First-principles data

formula	system	method	remark	binding energy of the Ta 4f7/2 photoemission line (zero at the Fermi level, calibrated using one measured line) [eV]
uncovered, distorted (100) face of TaN in its cubic phase	surface Ta atom (bonded to 5 N, and to As of the adsorbate; 0.6 Å below the adsorbate-free surface's top heavy atom; one of 2 alike) beside reacted AsH3 (split into AsH2 (on Ta) and H (on Ta)), coverage 0.65 per nm²	RPBE ΔSCF on r²SCAN+rVV10 geometries	its lab check passed, but had no case like this; the thin slab distorts; the surface is metastable, as it has a lower form; the slab is probably too thin, so it may be 0.4 eV off; its calibration, in a metal, may not carry over; other products may be lower	23.59